Computed values

| Compound | Symmetry | System | Functional | Result | measured |
|---|---|---|---|---|---|
| Ag3CuAl3 | I4mm | (110) surface, 8.4 Å film | HISS | calculated E_gap 0.00 eV | - |
| Al3RhNb2 | No. 194 | neutral Nb(Rh) center, 36-atom cell | r2SCAN | average outward breathing displacement of the defect's nearest neighbours 0.118 Å; displacement d_max of the most displaced host atom 0.126 Å | - |
| Al4Co2Rh | No. 166 | - | HSE06 | calculated E_gap 0.00 eV | - |
| Fe2Cs2IBr5 | No. 8 | - | SevenNet-l3i5 (machine-learned potential) | ΔEf -1.07 eV per atom | - |
| BiPtHf6 | No. 200 | Pd(Pt) center, 1 in 4 | HSE12 | near-Fermi-level density of states (DOS, window half-width ≈ 0.4 eV) 0.513 states/eV per atom | - |
| MgCd2S3 | P-3m1 | (10-10) surface, 9.8 Å film | PET-MAD-S 1.6+D3(BJ) (machine-learned potential) | surface energy σ 1.26 J m⁻² | - |
| YMn2Ge2 | I4/mmm | (100) surface, 5.8 Å film | PBEsol | mean nearest-neighbour distance 2.489 Å; separation of the film's two opposite outermost atomic planes 4.037 Å; shortest interatomic distance 2.339 Å | - |
| AlTi2C MAX phase | - | Pt(Al) center, 1 in 8 | HSE06 | substitution energy E_sub -0.27 eV | - |
| AlInSc2N4 | No. 65 | Mg(Al) center, 1 in 6 | r2SCAN | substitution energy E_sub 1.38 eV | - |
| MgTe | Pmmn | - | r2SCAN | ΔEf -0.99 eV per atom | MgTe (wurtzite (B4), P63mc): formation enthalpy = -208 kJ/mol (298 K) |
| Pb4SeTe3 | No. 47 | Sb(Pb) center (site 2 of 3), 1 in 16 | r2SCAN | lattice parameter a 4.547 Å; cell length b 6.449 Å; unit-cell edge length c 9.097 Å; average distance from the impurity site to the 6 nearest atoms 3.105 Å; ΔV/V (per-atom volumes) -0.700 % | - |
| Al4B2As3Sb3 | No. 8 | Sn(Sb) center (site 2 of 3), 1 in 9 | r2SCAN | substitution energy E_sub 0.91 eV | - |